clean Si(001)-2×1, with one Ga atom just under the site, reaction SiH2Cl2(g) → SiHCl2* + H* (dissociative adsorption) at the two atoms of one dimer (bare Si and bare Si), 2.36 nm² cell by transition-state theory on HSE06-D3(BJ)//r2SCAN+rVV10 (remark: r2SCAN+rVV10 missed its lab check on barriers) => log10(rate/s⁻¹) per free site from the gas at 1 Torr, 400 °C 3.1, log10(rate/s⁻¹) per free site from the gas at 1 Torr, 600 °C 2.7, log10(rate/s⁻¹) per free site from the gas at 1 Torr, 800 °C 2.5, log10(rate/s⁻¹) per free site from the gas at 1 Torr, 1000 °C 2.4, base-10 logarithm of the rate constant (s⁻¹) at 400 °C, with the adsorbed state as the initial state 10.8, base-10 logarithm of the rate constant (s⁻¹) at 600 °C, with the adsorbed state as the initial state 11.1
thiophene adsorbed on bare θ-TaN(0001), ending in Ta, coverage 1.12 per nm², intact by rev-vdW-DF2 (remark: the same calculation in r2SCAN+rVV10 missed its lab check; the surface is metastable, as it has a lower form; at best metastable, as a reacted form is lower in r2SCAN+rVV10) => ΔE_ads (negative means binding) -3.47 eV
interstitial F in amorphous In-Ga-Zn-O with an In:Ga:Zn atomic ratio of 3:1:1, charge -1, as a fluoride ion, with F bonded to In at 2.20 Å, In at 2.26 Å by DFT (r2SCAN) (remark: a learned potential made the glass) => ω_max of the defect (harmonic, host fixed) 324 1/cm, atoms-in-molecules (AIM) charge on that fluorine atom -0.81 e
gaseous PtOBr2, name: dibromooxoplatinum by binary-encounter-Bethe (BEB) theory on Hartree-Fock orbitals with an ωB97M-V threshold (remark: not checked against measurements; its ionization threshold is unsure; Hartree-Fock's electronic state may differ from DFT's; a ground state's spin is unsure) => peak total electron-impact ionisation cross-section 13.1 Å², electron energy at which the ionization cross section peaks 72 eV